Calculated properties

* Sn3SbTe2 (Immm), 119Sn Mössbauer spectrum: r2SCAN+rVV10 average isomer shift relative to CaSnO3 or SnO2 3.07 mm/s
* CaSn2S4 (Ama2), 119Sn Mössbauer spectrum: r2SCAN+rVV10 average isomer shift relative to CaSnO3 or SnO2 2.52 mm/s
* La4AlSn3 (Pmm2), 119Sn Mössbauer spectrum: r²SCAN average isomer shift relative to CaSnO3 or SnO2 1.92 mm/s
* Ca3Ga2Sn4 (C2/m), 119Sn Mössbauer spectrum: r²SCAN average isomer shift relative to CaSnO3 or SnO2 2.15 mm/s
* Sr2CuSn3 (Fmmm), 119Sn Mössbauer spectrum: r²SCAN average isomer shift relative to CaSnO3 or SnO2 1.89 mm/s
* Hf3ZrSn2C2 (P3m1), 119Sn Mössbauer spectrum: r²SCAN average isomer shift relative to CaSnO3 or SnO2 2.02 mm/s
* Ag2Au4Sn3 (C2/m), 119Sn Mössbauer spectrum: r²SCAN average isomer shift relative to CaSnO3 or SnO2 2.35 mm/s
* LaPtAgSn2 (P4/nmm), 119Sn Mössbauer spectrum: r²SCAN average isomer shift relative to CaSnO3 or SnO2 1.67 mm/s
* NbNi12Sn3 (P4/mmm), 119Sn Mössbauer spectrum: r²SCAN average isomer shift relative to CaSnO3 or SnO2 1.38 mm/s
* Ba2Pd4PtSn3 (P-4m2), 119Sn Mössbauer spectrum: r²SCAN average isomer shift relative to CaSnO3 or SnO2 1.96 mm/s
* InSn5Te6 (C2/m), 119Sn Mössbauer spectrum: r2SCAN+rVV10 average isomer shift relative to CaSnO3 or SnO2 3.41 mm/s
* Sn4Se3S (P2/c), 119Sn Mössbauer spectrum: r2SCAN+rVV10 average isomer shift relative to CaSnO3 or SnO2 3.69 mm/s